Computed values

According to r²SCAN, the (11-20) facet of K2CuIrH6 [P-3m1] (11.3 Å thin film) has a calculated Eg of 1.60 eV.
At the evGW0@r²SCAN level, Sc2GaF9 [P-3m1] shows a calculated Eg of 11.62 eV.